DFT results

With PBEsol, we obtain for Be$_{2}$ZnP$_{2}$ (beryllium zinc phosphide) in R3m a net magnetization of 0.00 μ_B/atom. With r2SCAN, we obtain for Ag$_{2}$NiO$_{2}$ (silver nickel oxide) in C2/m (remark: the magnetic order is undecided) a net magnetization of 0.00 μ_B/atom.